Computed values

* monoclinic HfO2 in P21/c, complex formed by C incorporated on the O sublattice and interstitial Li (C_O–Li_i), in its lowest form at each charge: HSE06 (remark: not checked against measurements) (0/-1) thermodynamic transition level above the valence band edge 2.82 eV, d(ET − EV)/dp, 0/-1 level 11 meV/GPa, pressure coefficient of the depth of the (0/-1) charge transition level below the conduction band edge -11 meV/GPa
* beta-SiC, Si interstitial (Si_i), in its lowest form at each charge: HSE06 (remark: the spin is unsure; not checked against measurements) (+3/+2) thermodynamic transition level above the valence band edge 1.84 eV, d(ET − EV)/dp, +3/+2 level -3 meV/GPa, pressure coefficient of the depth of the (+3/+2) charge transition level below the conduction band edge 1 meV/GPa